DFT results

[r2SCAN+rVV10] β-Si3N4(0001) with 6.0 OH and 6.0 NH per nm², F atom (bonded to B) of intact adsorbed BF3, coverage 0.67 per nm² (remark: the surface is metastable, as it has a lower form; a bond of the surface opens): F–B bond length = 1.36 Å, z − z(top heavy atom of the adsorbate-free surface) = 2.2 Å